DFT results

crystal  system  method  remark  ΔE_removal at the most favorable site found, with any ligands drawn from the surface [eV]
Ru(10-10) slab, initially bare, with Cl surface coverage of 8.7 atoms per square nanometre  removal of one surface atom as Ru(g), 0.92 nm² supercell  rev-vdW-DF2//r²SCAN+rVV10  not checked against measurements; an upper bound; r2SCAN+rVV10's magnetism here may be an artefact  7.71
hydroxylated MgO(111) with 9.8 of its 13.1 bridging OH groups per nm² replaced by Br  removal of one surface atom as MgBr2(g), 0.92 nm² supercell  r²SCAN+rVV10  not checked against measurements; a rebuilt layer, which a real surface needn't reach; an upper bound  2.03
a-Si2N2O bearing 1.7 NH2, 3.4 OH and 3.4 NH nm⁻², after adsorption of 5.1 HCl nm⁻²  removal of one surface atom as NH3(g), 1.18 nm² supercell  rev-vdW-DF2//r²SCAN+rVV10  not checked against measurements; a rebuilt layer, which a real surface needn't reach; an upper bound; one patch of a glass that a learned potential made; the starting surface has a lower form  1.59
(2×2) fcc-hollow O adlayer (0.25 ML) on Ir(111) with a further 7.9 F per nm² adsorbed  removal of one surface atom as IrF(g), 1.02 nm² supercell  RPBE//r²SCAN+rVV10  not checked against measurements; a rebuilt layer, which a real surface needn't reach; an upper bound  5.65
GaN(10-10) carrying 4.1 × 10¹⁴ HCl cm⁻² on a termination of one OH per top Ga and one H per top N  removal of one surface atom as NH3(g), 0.99 nm² supercell  HSE06//r²SCAN+rVV10  not checked against measurements; a rebuilt layer, which a real surface needn't reach; an upper bound  1.47
initially bare In0.5Ga0.5As(110), after adsorbing 8.2 Cl per nm²  removal of one surface atom as AsCl3(g), 1.46 nm² cell  r²SCAN+rVV10  not checked against measurements; a rebuilt layer, which a real surface needn't reach; an upper bound; the alloy is an ordered stand-in  3.31
β-Si3N4(0001) surface with initial F and NH coverages of 6.0 and 6.0 nm⁻², respectively, after uptake of 1.3 HF per nm²  removal of one surface atom as NH3(g), 1.50 nm² supercell  r²SCAN+rVV10  not checked against measurements; a rebuilt layer, which a real surface needn't reach; an upper bound  3.88
4H-SiC(11-20), originally bare, with an adsorbed HBr density of 7.5 nm⁻²  removal of one surface atom as SiBr4(g), 1.07 nm² supercell  RPBE//r²SCAN+rVV10  not checked against measurements; an upper bound  5.53
initially adsorbate-free CoSi2(111) with an outermost Si-Co-Si trilayer, bearing 3.6 adsorbed I atoms per nm²  removal of one surface atom as CoI3(g), 1.10 nm² supercell  rev-vdW-DF2//r²SCAN+rVV10  not checked against measurements; an upper bound  6.00
Br-exchanged Ge(111):H (one H per top Ge atom) with 2.4 H per nm² converted to Br  removal of one surface atom as GeBr(g), 1.25 nm² supercell  RPBE//r²SCAN+rVV10  not checked against measurements; an upper bound  3.46
diamond(111), with one H on each top C atom, after replacing 9.1 H per nm² by F  removal of one surface atom as CF2(g), 0.88 nm² supercell  rev-vdW-DF2//r²SCAN+rVV10  not checked against measurements; an upper bound  8.36
Si(111)-F surface with 3.5 nm⁻² of additional adsorbed F on top of one F per top Si atom  removal of one surface atom as SiF4(g), 1.15 nm² supercell  rev-vdW-DF2//r²SCAN+rVV10  not checked against measurements; a rebuilt layer, which a real surface needn't reach; an upper bound  1.94
hydroxylated α-Al2O3(1-102), with 4.1 terminal OH and 4.1 bridging OH per nm², after replacing 5.8 OH per nm² by Br  removal of one surface atom as AlBr3(g), 1.22 nm² cell  RPBE//r²SCAN+rVV10  not checked against measurements; a rebuilt layer, which a real surface needn't reach; an upper bound; the starting surface has a lower form  1.95
TaN(100) slab (cubic polymorph), initially bare, with O surface coverage of 10.4 atoms per square nanometre  removal of one surface atom as Ta(g), 0.77 nm² supercell  r²SCAN+rVV10  not checked against measurements; a lower structure may exist; a rebuilt layer, which a real surface needn't reach; an upper bound; r2SCAN+rVV10's magnetism here may be an artefact; the slab may be too thin; the starting surface has a lower form  10.37
initially bare Cu(100), after adsorbing 1.0 F per nm²  removal of one surface atom as Cu(g), 1.01 nm² cell  rev-vdW-DF2//r²SCAN+rVV10  not checked against measurements; an upper bound  3.93
clean hexagonal La2O3(0001) after uptake of 3.3 HBr/nm²  removal of one surface atom as H2O(g), 1.20 nm² supercell  HSE06//r²SCAN+rVV10  not checked against measurements; a rebuilt layer, which a real surface needn't reach; an upper bound  2.46
AlN(0001) with every outermost Al singly capped (OH:H2O = 3:1), after adsorptive uptake of 4.0 HF nm⁻²  removal of one surface atom as AlF3(g), 1.00 nm² supercell  r²SCAN+rVV10  not checked against measurements; a rebuilt layer, which a real surface needn't reach; an upper bound; the polar slab has an unscreened field; the starting surface has a lower form  6.42
initially bare ZrN(100), after replacing 4.8 N per nm² by 3 Cl each  removal of one surface atom as ZrCl(g), 0.84 nm² supercell  rev-vdW-DF2//r²SCAN+rVV10  not checked against measurements; a rebuilt layer, which a real surface needn't reach; an upper bound  6.70
Rh(111) slab, initially bare, with Cl surface coverage of 5.4 atoms per square nanometre  removal of one surface atom as Rh(g), 0.75 nm² supercell  RPBE//r²SCAN+rVV10  not checked against measurements; an upper bound; r2SCAN+rVV10's magnetism here may be an artefact  5.50
fluorinated monoclinic HfO2 (001) slab, 7.6 bridging F per nm², 0.9 O per nm² replaced by 2 F each  removal of one surface atom as HfF4(g), 1.05 nm² supercell  r²SCAN+rVV10  not checked against measurements; a rebuilt layer, which a real surface needn't reach; an upper bound; the starting surface has a lower form  5.43
initially bare α-quartz SiO2(0001), closed by siloxane bridges, after replacing 3.5 O per nm² by 2 F each  removal of one surface atom as SiF4(g), 1.44 nm² cell  RPBE//r²SCAN+rVV10  not checked against measurements; a rebuilt layer, which a real surface needn't reach; an upper bound  3.34
initially bare Mo(211), after adsorbing 6.2 N per nm²  removal of one surface atom as Mo(g), 0.97 nm² cell  r²SCAN+rVV10  not checked against measurements; an upper bound; its electronic state is in doubt; r2SCAN+rVV10's magnetism here may be an artefact  6.50
tetragonal SrTiO3(001) in a reconstructed, hydroxylated SrO-terminated form with OH shared between two Sr and lattice OH, after F substitution of 6.6 OH nm⁻²  removal of one surface atom as SrF2(g), 1.21 nm² supercell  RPBE//r²SCAN+rVV10  not checked against measurements; an upper bound  2.79
O-precovered W(110) (θ_O = 0.5 ML, 2×1, threefold hollows) after F adsorption to a coverage of 7.1 nm⁻²  removal of one surface atom as WOF4(g), 1.13 nm² supercell  rev-vdW-DF2//r²SCAN+rVV10  not checked against measurements; a rebuilt layer, which a real surface needn't reach; an upper bound  4.31
initially clean NiSi(010) (Pnma setting, b the shortest axis) after adsorption of 28.3 O/nm²  removal of one surface atom as Ni(g), 1.13 nm² supercell  RPBE//r²SCAN+rVV10  not checked against measurements; a rebuilt layer, which a real surface needn't reach; an upper bound; r2SCAN+rVV10's magnetism here may be an artefact; the starting surface has a lower form  4.10
clean InP(110) surface after uptake of 2.7 F atoms/nm²  removal of one surface atom as PF3(g), 1.47 nm² supercell  r²SCAN+rVV10  not checked against measurements; a rebuilt layer, which a real surface needn't reach; an upper bound  1.53
Au(111) slab, initially bare, with O surface coverage of 1.1 atoms per square nanometre  removal of one surface atom as AuO(g), 0.87 nm² supercell  r²SCAN+rVV10  not checked against measurements; an upper bound  5.02
initially bare (110)-oriented GaAs after a surface uptake of 4.4 × 10¹⁴ HCl/cm²  removal of one surface atom as GaCl(g), 1.35 nm² supercell  rev-vdW-DF2//r²SCAN+rVV10  not checked against measurements; an upper bound  2.76
initially bare α-MoO3(010), after adsorbing 5.4 HCl per nm²  removal of one surface atom as H2O(g), 1.29 nm² cell  r²SCAN+rVV10  not checked against measurements; a rebuilt layer, which a real surface needn't reach; an upper bound; the slab may be too thin  3.80
HCl/hydroxylated m-ZrO2(001), θ(HCl) = 5.6 nm⁻², bridging OH before adsorption 7.5 nm⁻²  removal of one surface atom as H2O(g), 1.07 nm² supercell  RPBE//r²SCAN+rVV10  not checked against measurements; a rebuilt layer, which a real surface needn't reach; an upper bound  0.70
initially bare amorphous InGaZnO4, after adsorbing 12.0 HCl per nm²  removal of one surface atom as GaCl3(g), 1.16 nm² cell  RPBE//r²SCAN+rVV10  not checked against measurements; a rebuilt layer, which a real surface needn't reach; an upper bound; one patch of a glass that a learned potential made  1.18
initially bare Ag(111), after adsorbing 27.8 F per nm²  removal of one surface atom as Ag(g), 0.86 nm² cell  rev-vdW-DF2//r²SCAN+rVV10  not checked against measurements; a rebuilt layer, which a real surface needn't reach; an upper bound  2.81